KCsS (space group P4/nmm), (100) surface plane, 7.6 Å thick film / HSEsol / theoretical minimum direct band gap 2.292 eV
CoRh (space group I4$_{1}$/amd), (110) surface plane, 9.0 Å thick film / r2SCAN meta-GGA / WF 4.44 eV
AlPt$_{7}$Ge$_{2}$ (space group I4/mmm) / MACE-MPA-0 (machine-learned potential) / lowest zone-center optical phonon frequency (negative if imaginary) 56.80 1/cm
In$_{3}$Ca$_{2}$ (space group Fdd2), Zn$_{In}$ (site 1 of 2), 1 in every 18 substituted / r²SCAN+SOC / density of states within about 0.4 eV of the Fermi energy 0.456 states/eV per atom
Ni8Ga2Sb (space group C2/m), (001) surface, 5.5 Å film / HSEsol (remark: doubtful: it includes the strain energy of another functional's geometry) / specific surface energy 2.20 J/m^2
Pt3Pd13 (space group Amm2), Au substituting for Pd (site 2 of 7), 1 in 26 / r2SCAN meta-GGA / a-axis lattice constant 7.871 Å / cell parameter along the b axis 7.821 Å / cell length c 7.823 Å / mean dopant–neighbour distance over the 12 closest atoms 2.787 Å / atomic volume change ΔΩ/Ω$_{0}$ 0.539 %
IrMg$_{4}$Ca (space group Pmma), neutral Ca$_{Ir}$, 24-atom simulation cell, with respect to the elemental phases / HSE06 hybrid DFT (remark: doubtful: it includes the strain energy of another functional's geometry) / formation energy 3.46 eV
SnNbTi$_{2}$ (space group P4/mmm) / r2SCAN meta-GGA / density of states within about 0.4 eV of the Fermi energy 0.834 states/eV per atom
NiAs-type aluminum arsenide (space group P6$_{3}$/mmc), Cl$_{As}$, 1 in every 18 substituted / r2SCAN meta-GGA / a-axis lattice constant 3.745 Å / cell length c 6.019 Å / mean dopant–neighbour distance over the 6 closest atoms 2.858 Å / atomic volume change ΔΩ/Ω$_{0}$ 1.071 %
GaCo$_{3}$Hf$_{3}$ (space group Cmcm) / HSE06 hybrid DFT / density of states within about 0.4 eV of the Fermi energy 0.502 states/eV per atom
ordered InSe$_{0.75}$S$_{0.25}$ (space group P1) / SevenNet-0+D3(BJ) (machine-learned potential) (remark: doubtful: it relaxed to a cell whose proportions differ from the given one's by over 8%) / Voigt–Reuss–Hill shear modulus 10.29 GPa / VRH Young's modulus 27.84 GPa / Γ-point frequency of the computational cell's topmost phonon branch 259.2 1/cm / enthalpy of mixing ΔH$_{mix}$ from the C2/m end members InSe and InS 1.692 meV atom⁻¹ / Poisson's ratio (Hill) 0.352
AgRuScY (space group P4mm) / r2SCAN meta-GGA (remark: doubtful) / mean magnitude of the group velocity on the Fermi surface 4.714 10⁵ m/s
Pt$_{14}$CoV (space group P4/mmm), neutral Co$_{Pt}$ (site 3 of 5), calculated in a cell of 32 atoms / DFT (PBEsol) (remark: doubtful) / total spin moment per cell 8.863 μ_B
MoTaSe$_{4}$ (space group Pmma), 2D slab, 4-layer-thick film / HSE06+D3(BJ) / density of states within about 0.2 eV of the Fermi energy 0.394 states/eV per atom
SnGa$_{6}$Ag (space group P4/mmm), Au$_{Ag}$, 1 in every 4 substituted / r²SCAN+SOC / density of states within about 0.4 eV of the Fermi energy 0.348 states/eV per atom
NiCu$_{3}$Te$_{4}$ (space group P-43m) / r2SCAN meta-GGA / atomic volume 23.9 Å³ per atom
YScCu, (110) film, about 12 Å thick (on the ordered crystal's own axes), with Pd for the outermost Cu / DFT (PBEsol) / WF 3.21 eV
SnPt2O6, neutral O vacancy (next to 3 Pt) in a sheet, 27-atom cell / DFT (PBEsol) / CBM depth below vacuum 5.86 eV
AuBa$_{2}$P (space group R-3m), (11-20) surface plane, 9.3 Å thick film / HSE06 hybrid DFT / theoretical minimum direct band gap 1.147 eV
ordered ZrIn$_{0.5}$Al$_{0.5}$ (space group I-4m2), Cd$_{In}$, doped with 20% cadmium / r2SCAN meta-GGA / density of states within about 0.4 eV of the Fermi energy 0.641 states/eV per atom
Cd2AlBiO6 (space group R3), Ag substituting for Cd (site 2 of 2), 1 in 8 / DD-r²SCANH / theoretical largest spacing between adjacent energy levels near the Fermi level 1.043 eV / theoretical electronic gap between occupied and empty levels 0.000 eV / total spin moment per cell 1 μ_B / maximum local spin moment 0.432 μ_B
SnRuCa, (100)-oriented film, about 9 Å thick, orientation given in the ordered crystal's axes, with yttrium in place of the outermost calcium / EV93 / density of states within about 0.2 eV of the Fermi energy 0.703 states/eV per atom
SnTiS$_{4}$ (space group Imma) / r2SCAN meta-GGA / ΔE$_{f}$ -0.94 eV per atom
AuBaO$_{2}$ (space group P6$_{3}$/mmc), (11-20) surface plane, 6.3 Å thick film / DFT (PBEsol) / specific surface energy 0.39 J/m^2